Calculated properties

TASK on r²SCAN geometries run on Ta_Ga-doped α-Ga2O3 (R-3c) at 3.12% Ga-site occupancy (1.3×10^21 cm^-3), neutral-dopant supercell, cell held at the pristine r2SCAN lattice, point symmetry 1 at the site, spin-orbit coupling omitted (remark: not checked against measurements; another form is close in energy, and other methods may prefer it; dopant states pin the Fermi level, so the carrier count is an estimate) finished: spectral weight kept by the unfolded band (conduction band, at the level that 0.5 electrons per dopant would reach) = 81 %, share of the band on Ta (conduction band, at the level that 0.5 electrons per dopant would reach) = 8.8 %, share of the band on the replaced atom before doping (conduction band, at the level that 0.5 electrons per dopant would reach) = 1.7 %
LAK on r²SCAN geometries run on heavily cadmium-doped InAlP2 (P-4m2) with 12.5% aluminum-site substitution (1.4×10²¹ cm⁻³), neutral dopants arranged periodically in an ordered alloy, fixed undoped r2SCAN cell, without spin-orbit interaction (remark: not checked against measurements; the band is ill-defined at some k-points) finished: unfolded spectral weight at the Fermi level = 64 %, Cd band character at E_F = 6.1 %, fraction of the band on the replaced host atom prior to doping, at the Fermi surface = 0.7 %
TASK on r²SCAN geometries run on bulk AlAs (F-43m) in which 3.12% of the aluminum sites are occupied by cadmium (impurity density 6.8×10²⁰ cm⁻³), neutral dopants in a periodic supercell, undoped r2SCAN lattice parameters, without SOC (remark: not checked against measurements) finished: unfolded spectral weight at the Fermi level = 65 %, Cd band character at E_F = 7.0 %, fraction of the band on the replaced host atom prior to doping, at the Fermi surface = 0.5 %
LAK on r²SCAN geometries run on bulk GaAs (F-43m) in which 3.12% of the gallium sites are occupied by manganese (impurity density 6.9×10²⁰ cm⁻³), neutral dopants in a periodic supercell, lattice constants fixed at the undoped r2SCAN values, -43m site symmetry, without SOC (remark: not checked against measurements) finished: unfolded spectral weight at the Fermi level = 79 %, Mn band character at E_F = 9.6 %, fraction of the band on the replaced host atom prior to doping, at the Fermi surface = 0.9 %
TASK on r²SCAN geometries run on GaP (F-43m) with Si on 6.25% of the P sites (1.5×10²¹ cm⁻³), periodic array of neutral dopants, at the undoped r2SCAN lattice, no spin-orbit coupling (remark: not checked against measurements) finished: unfolded spectral weight at the Fermi level = 69 %, Si band character at E_F = 10 %, fraction of the band on the replaced host atom prior to doping, at the Fermi surface = 4.6 %